Computed values

r2SCAN+rVV10 predicts that the band of the bend of CH bonded to two C and Hf (the 6th highest in wavenumber of 7 such; one mode per cell) at the reacting site after the step O-H* + Hf(MeCp)2Me(OMe) → O-Hf(MeCp)Me(OMe)* + MeCpH on hydroxylated (101) face of α-cristobalite SiO2 with 4.9 OH nm⁻² present as single silanols (1.6 nm² cell) (remark: not checked against measurements; the product may have lower forms) has a per-cell infrared absorption intensity for light polarized normal to the surface of 18 km/mol. PBEsol gives the band of the symmetric Si-Cl stretch of Cl bonded to Si (mixed with the Si-Si stretch of Si bonded to three Cl and Si; the higher in wavenumber of 2 such; one mode per cell) at the reacting site after the step SiCl4(g) → SiCl3* + Cl* (at two bonded surface atoms (bare Si and bare Si)) on otherwise H-covered Si(110) (1.3 nm² cell) (remark: not checked against measurements; the product may have lower forms; rough, from few k-points) a per-cell infrared absorption intensity summed over x and y in the surface plane of 4.0 km/mol. PBEsol gives the band of the symmetric N-H stretch of NH2 bonded to Si (one mode per cell) at the reacting site after the step N-H* + HfI4 → N-HfI3* + HI on β-Si3N4(0001) with 6.0 NH2 and 6.0 NH per nm² (1.5 nm² cell) (remark: not checked against measurements; the product may have lower forms; rough, from few k-points) a per-cell infrared absorption intensity summed over x and y in the surface plane of 38 km/mol. rev-vdW-DF2 gives the band of the Ta-Cl stretch of Cl bonded to Ta (one mode per cell) at the reacting site after the step O-H* + TaCl5 → O-TaCl4* + HCl on hydroxylated (-111) surface of monoclinic HfO2 with 2.3 terminal OH/nm² and 2.3 bridging OH/nm² (1.3 nm² cell) (remark: not checked against measurements; the product may have lower forms) a per-cell infrared absorption intensity for light polarized normal to the surface of 43 km/mol.